Q: What does hybrid DFT (HSE06) give for orthorhombic PdRb$_2$Se$_2$(011) (space group Immm, No. 71) (Rb-terminated, with Se beneath, from the bulk band edges)?
A: The E$_{vac}$ − E$_{VBM}$ is 3.73 eV.

Q: What does DFT (r2SCAN) give for orthorhombic NdO$_9$P$_3$(010) (space group C222$_1$, No. 20) (terminated by 2 O, with 2 P beneath, from the bulk band edges) (remark: 4f levels left out)?
A: The E$_{vac}$ − E$_{VBM}$ is 10.46 eV.